DFT results

## ErKP$_{4}$O$_{12}$ (P2$_{1}$, no. 4)
r2SCAN results
splitting of the top two valence bands: 0.01 eV

## ZnZr$_{3}$Hf$_{2}$ (P4/mmm, no. 123)
r2SCAN results
Bader volume averaged over Hf sites: 23.7 Å^3
Bader volume averaged over Zr sites: 19.8 Å^3
Bader volume averaged over Zn sites: 21.0 Å^3

## Zn$_{2}$YCa (Fm$\bar{3}$m, no. 225)
r2SCAN results
R at λ = 450 nm: 52 %
R at λ = 550 nm: 48 %
R at λ = 633 nm: 44 %
R at λ = 650 nm: 44 %

## Na$_{2}$LiN$_{3}$H$_{6}$ (P4$_{2}$/m, no. 84)
r2SCAN shifted to the HSE06 gap results
n$_{⊥c}$ (λ = 589 nm): 1.64
refractive index at 589 nm for light polarized along c: 1.62

## BiI$_{2}$Br (C2/m, no. 12)
r2SCAN+rVV10 shifted to the HSE06 gap results
principal refractive index at 589 nm (axis inclined 47° to c): 2.59
refractive index along the b axis at 589 nm: 2.66
real part of the refractive index at 589 nm with the electric field 28° off the a axis: 2.84

## Bi$_{2}$Pd$_{6}$Ca (P$\bar{3}$m1, no. 164)
r2SCAN results
calcium 3d density of states at the Fermi energy per eV per calcium atom: 0.22
palladium 4d density of states at the Fermi energy per eV per palladium atom: 0.39
bismuth 6s density of states at the Fermi energy per eV per bismuth atom: 0.094
bismuth 6p density of states at the Fermi energy per eV per bismuth atom: 0.49

## KCs$_{2}$F$_{3}$ (Immm, no. 71)
r2SCAN with spin–orbit coupling results
valence-band spin-splitting energy: 0.00 meV
linear-in-k valence-band spin-splitting parameter: 0.00 eV Å
conduction-band spin splitting Δ$_{c}$: 0.00 meV
spin-splitting coefficient α$_{CB}$: 0.00 eV Å

## NiHg$_{2}$TeO$_{6}$ (R$\bar{3}$, no. 148)
r2SCAN+U shifted to the HSE06 gap results
n$_{⊥c}$ (λ = 589 nm): 2.37
refractive index at 589 nm for light polarized along c: 2.25

## Sr3RhSn3 (C2/m)
r2SCAN results
Rh 4d electron count per atom (filled states): 8.6
occupied Rh 4d band center relative to the Fermi level: -2.02 eV
Sn 5s electron count per atom (filled states): 1.6
occupied Sn 5s band center relative to the Fermi level: -7.26 eV
Sn 5p electron count per atom (filled states): 3.4
occupied Sn 5p band center relative to the Fermi level: -1.98 eV

## AgKO (I4/mmm, no. 139)
r2SCAN results
effective mass of holes in the a–b plane: 14 m₀
hole effective mass along c: 1.9 m₀

## UK$_{2}$RbTe$_{4}$ (P2/m, no. 10)
r2SCAN+rVV10 results
cell volume per atom: 40 Å³ per atom

## OsBaTeO$_{6}$ (P312, no. 149)
r2SCAN results
effective mass of holes in the a–b plane: 0.55 m₀

## AuPd$_{6}$Cr$_{2}$ (Fmmm, no. 69)
r2SCAN results
largest sphere-integrated spin magnetic moment: 3.28 μ_B

## AlV$_{6}$Sb (Amm2, no. 38)
r2SCAN results
V 3d electron count per atom (filled states): 4.0
occupied V 3d band center relative to the Fermi level: -1.62 eV
Al 3p electron count per atom (filled states): 2.6
occupied Al 3p band center relative to the Fermi level: -2.79 eV
Sb 5s electron count per atom (filled states): 1.5
occupied Sb 5s band center relative to the Fermi level: -11.10 eV

## SbTeAt (C2/m, no. 12)
r2SCAN with spin–orbit coupling results
valence-band spin-splitting energy: 0.00 meV
linear-in-k valence-band spin-splitting parameter: 0.00 eV Å
conduction-band spin splitting Δ$_{c}$: 0.00 meV
spin-splitting coefficient α$_{CB}$: 0.00 eV Å

## AlRh$_{2}$Mg (Fm$\bar{3}$m, no. 225)
r2SCAN results
rhodium 4d density of states at the Fermi energy per eV per rhodium atom: 0.34
aluminum 3p density of states at the Fermi energy per eV per aluminum atom: 0.20

## KFe$_{2}$HSe$_{4}$O$_{12}$ (P2, no. 3)
r2SCAN+U results
principal EFG component V$_{zz}$ at the H site: 2.33 ×10²¹ V/m²
EFG asymmetry (H): 0.17
H quadrupolar coupling constant C$_{Q}$ (absolute value): 0.161 MHz
highest H NQR frequency: 0.128 MHz

## Ru$_{3}$UB$_{2}$ (P6/mmm, no. 191)
r2SCAN results
average Bader charge of U: 1.37 e
average Bader charge of Ru: -0.28 e
average Bader charge of B: -0.27 e

## Y₂MnTe₄ (Fd3̄m, No. 227)
r2SCAN+rVV10 shifted to the HSE06 gap results
long-wavelength refractive index: 2.75
optical dielectric constant: 7.58
refractive index n (λ = 589 nm): 3.23
threshold energy for direct absorption of 1 per micrometer: 2.24 eV
calculated excess of the optical onset over the energy gap: 1.01 eV
threshold energy for direct absorption of 10 per micrometer: 2.63 eV

## NdTe$_{2}$Se (Cmcm, no. 63)
r2SCAN+rVV10 results
remark: metallic, and in good metals electrons carry most of the heat
K/μ: 1.79
longitudinal sound velocity v$_{L}$: 3.53 km/s
shear sound velocity: 2.00 km/s
mean sound speed: 2.22 km/s
characteristic Debye temperature Θ: 215 K
minimal lattice thermal conductivity (k$_{min}$): 0.44 W/(m K)

## Y2AlSi2 (Immm)
r2SCAN results
principal EFG component V$_{zz}$ at the Si site: 3.39 ×10²¹ V/m²
EFG asymmetry (Si): 0.83

## Al$_{3}$Zn$_{3}$Nb$_{2}$ (Pmmm, no. 47)
r2SCAN results
L*: 74
redness (a*): 0.00
b* value: 1
CIELAB chroma: 1

## GdNaK$_{2}$Cl$_{6}$ (Fm$\bar{3}$m, no. 225)
r2SCAN+rVV10 results
μ$_{0M}$: 0.28 T

## Sc5SeS4 (Immm)
r2SCAN results
elastic constant C$_{44}$: 35.9 GPa
elastic constant C$_{55}$: 105 GPa
elastic constant C$_{66}$: 36.0 GPa

## InTaPd$_{2}$ (P4/mmm, no. 123)
r2SCAN results
In 5p electron count per atom (filled states): 2.2
occupied In 5p band center relative to the Fermi level: -4.15 eV

## Nb$_{3}$YSe$_{6}$ (P6$_{3}$/mcm, no. 193)
r2SCAN results
effective mass of holes in the a–b plane: 0.64 m₀
hole effective mass along c: 0.47 m₀

## Sr2Mg2As3 (C2/m)
r2SCAN+rVV10 shifted to the HSE06 gap results
calculated excess of the optical onset over the energy gap: 0.51 eV
threshold energy for direct absorption of 10 per micrometer: 2.22 eV
α$_{direct}$ at λ = 589 nm: 7.5 per μm
η$_{max}$ of an ideal 0.5 μm thick solar cell (direct transitions only): 21.8 %

## ZnRh$_{6}$Y$_{5}$ (Immm, no. 71)
r2SCAN results
yttrium 4d density of states at the Fermi energy per eV per yttrium atom: 0.25
rhodium 4d density of states at the Fermi energy per eV per rhodium atom: 0.18
zinc 3d density of states at the Fermi energy per eV per zinc atom: 0.005

## CaNa$_{4}$P$_{2}$ (R$\bar{3}$m, no. 166)
r2SCAN results
effective mass of holes in the a–b plane: 2.3 m₀
hole effective mass along c: 0.36 m₀

## C$_{28}$H$_{40}$O$_{2}$ (P$\bar{1}$, no. 2)
r2SCAN+rVV10 results
principal EFG component V$_{zz}$ at the O site: -19.1 ×10²¹ V/m²
EFG asymmetry (O): 0.27
O quadrupolar coupling constant C$_{Q}$ (absolute value): 11.8 MHz
highest O NQR frequency: 3.50 MHz

## Ga$_{2}$CuIr$_{4}$Sc (P4/mmm, no. 123)
r2SCAN results
average Bader charge of Sc: 1.61 e
average Bader charge of Ir: -0.86 e
average Bader charge of Cu: 0.33 e
average Bader charge of Ga: 0.76 e

## AuPd$_{4}$Mg$_{2}$Sb (R$\bar{3}$m, no. 166)
r2SCAN results
principal EFG component V$_{zz}$ at the Mg site: 0.20 ×10²¹ V/m²
EFG asymmetry (Mg): 0.00
Mg quadrupolar coupling constant C$_{Q}$ (absolute value): 0.985 MHz
highest Mg NQR frequency: 0.295 MHz
principal EFG component V$_{zz}$ at the Sb site: -3.53 ×10²¹ V/m²
EFG asymmetry (Sb): 0.00